First-principles data

Calculations on the Ti-W-Co compound TiWCo<sub>4</sub> (space group No. 51) with GGA-PBEsol yield an average DOS within approximately ±0.4 eV of the Fermi level of 1.496 states/eV per atom, a spin polarization around the Fermi energy of -9.97 % and a highest spin magnetic moment among all atomic sites of 0.369 μB.